Formula, System, Method, Remark, "Core-level O 1s binding-energy shift (relative to its element's mean in the defect-free film, mean over the 4 sites where it's bonded to 1 In, 1 Ga and 1 Zn) [eV]"
"In-Ga-Zn oxide (amorphous, 2:1:1 metal atomic ratio)", O atom (of those within 4 Å) whose 1s level changes most at interstitial H (charge -1), LAK ΔSCF on r2SCAN geometries, "not checked against measurements; a learned potential made the glass; without the cell's charged background, about 0.2 eV higher per unit of positive charge; some sites aren't minima in HSE06; some sites include a lasting rearrangement of the glass; most sites probably have a lower form", -0.34